First-principles data

Sr4Ta2O9 (No. 165), compare: structure / PBEsol against the same structure relaxed again / energy in PBEsol above the lower structure in its try's report: 37 meV per atom
rock-salt scandium monosulfide (No. 225), compare: structure / PBEsol against the same structure relaxed again / energy in PBEsol above the lower structure in its try's report: 19 meV per atom
calcite lutetium borate, compare: structure / PBEsol against the same structure relaxed again / energy in PBEsol above the lower structure in its try's report: 46 meV per atom
NdPt3 (Pm-3m), compare: structure / PBEsol against the same structure relaxed again / energy in PBEsol above the lower structure in its try's report: 70 meV per atom